First-principles data

1. ZrFe3Ge2 in P63/mmc: DFT (r2SCAN) formation energy -0.31 eV/atom
2. Sc2O in P-3m1, no. 164: DFT (r2SCAN) formation energy -2.11 eV/atom
3. HgZnAsBr in Pmma, no. 51: hybrid DFT (HSE06) calculated least direct gap 2.43 eV, calculated band gap with spin-orbit coupling 2.30 eV
4. Zr2TiO6 in P42/mnm, no. 136: DD-RSH-CAM with spin-orbit coupling calculated excess of the least direct gap over the band gap by DD-RSH-CAM 0.05 eV
5. Rh2HfGa in I4/mmm, no. 139: DFT (r2SCAN) formation energy -0.98 eV/atom
6. Ti2VC3 in Pnma, no. 62: DFT (r2SCAN) shear modulus 209 GPa, Young's modulus 503 GPa
7. Y3ThO6 in P21/m, no. 11: DFT (r2SCAN) density 6.93 g/cm³, energy above competing phases 124 meV/atom, cohesive energy 7.26 eV/atom, states at Fermi level 0.10 per eV per atom
8. ScTeSe4(310) in C2/m, no. 12: rev-vdW-DF2 work function 5.23 eV
9. CdInAsS in R3m, no. 160: DFT (r2SCAN) density 5.13 g/cm³, energy above competing phases 20 meV/atom, cohesive energy 2.90 eV/atom
10. LaMnO3(121) in Pnma, no. 62: DFT (r2SCAN) surface energy 0.99 J/m2
11. BaSi2(213) in I41/amd, no. 141: DFT (r2SCAN) surface energy 0.59 J/m2
12. ErAgSe2 in P212121, no. 19: r²SCAN+rVV10 (remark: 4f moments left out) net magnetic moment 0.00 μB/atom
13. Sr4GaSb in Pnma, (001) surface: r²SCAN+rVV10 work function 2.39 eV
14. monoclinic Ba2MgSi2O7: DFT (r2SCAN) shear modulus 37 GPa, Young's modulus 96 GPa
15. MnGaAl2 in I4/mmm, no. 139: DFT (r2SCAN) surface energy of the lowest termination of the easiest face 0.86 J/m²
16. Ag2MgSiS4 in Pc, no. 7: hybrid DFT (HSE06) calculated band gap 3.13 eV